Simulation summary

Within r²SCAN, orthorhombic BaZnTe2O7 [No. 40] (at 5 GPa) is found to have a maximum first-shell Ba–neighbour separation r_max of 2.945 Å and a relative volume change of -5.463 %.
Within r²SCAN, tetragonal TaAu2 [No. 139] (on the lattice of HfAu2) is found to have a calculated Eg of 0.0 eV.